Simulation summary

Compound; System; Functional; Remark; Result
amorphous gallium-zinc oxide (1:1 Ga:Zn); "O atom (bonded to 1 Ga and 3 Zn; 2.84 Å from the defect) at interstitial H (charge -1; as H on metal; nearest metals Ga at 1.6 Å, Zn at 2.1 Å, Ga at 2.9 Å, Zn at 3.0 Å and Zn at 3.3 Å)"; DFT (r2SCAN); "such values missed their lab check; a learned potential made the glass; usually not the lowest form at this charge"; "¹⁷O NMR quadrupolar coupling parameter C_Q 2.41 MHz; η_Q 0.72"
amorphous In-Ga oxide (In:Ga = 1:5); O atom (bonded to 4 Ga at 1.90 to 2.08 Å), defect-free, quenched sample 7; r2SCAN with semicore states; "such values missed their lab check; a learned potential made the glass"; ¹⁷O NMR quadrupolar coupling parameter C_Q 2.30 MHz